At the optB88-vdW//rev-vdW-DF2 level, the reaction Rh(CO)* → Rh* + CO* on Rh(111) precovered with 9.9 AlCl per nm² (1.01 nm² cell) (remark: this method puts whole depositions too far uphill; the surface itself rearranges; the layer rearranges into a higher form than its reference, and a lower one may exist; an adsorbed state may be short-lived) shows a reaction energy at infinite separation of the adsorbed species of 0.94 eV. According to r2SCAN+rVV10, La in place of Hf paired with a vacancy of O at the 180° domain wall on (010) in polar orthorhombic (Pca21) HfO2 (with the tetragonal pattern reversed and the polar layers in register, which is locally Pbca, charge +1, defect at (0, 0, 0) and (0.25, -0.25, -0.25) of the non-polar parent's cell, 3-fold O site, one defect per 53 Å² of wall, wall moving with oxygen crossing the cation plane) (remark: not checked against measurements) has an Eb of the pristine domain wall (same wall area) of 0.826 eV.